rhombohedral Co4Ga3Mn (space group R-3m), -3.6% biaxial strain in the (0001) plane by r2SCAN meta-GGA => strain along the (0001) plane normal 2.640 %
tetragonal AgCu3Pd2 (space group P4/mmm) by PET-OMat-S (machine-learned potential) => enthalpy of formation -0.08 eV/atom
rhombohedral ordered BaS0.5Te0.5 (space group R3m) by DFT-LDA => cell volume per atom 35.6 Å³ per atom
monoclinic NbTa4W (space group C2/m) by r2SCAN meta-GGA => average nearest-neighbor distance around Ta (CN = 8) 2.853 Å, average nearest-neighbor distance around Nb (CN = 8) 2.833 Å